Computed values

Calculations on Cs4SnPb3I12 (space group Pm) with PBE0 (remark: doubtful: it includes the strain energy of another functional's geometry) yield a mixing enthalpy with respect to Pnma CsPbI3 and Pnma CsSnI3 of 0.157 meV/atom.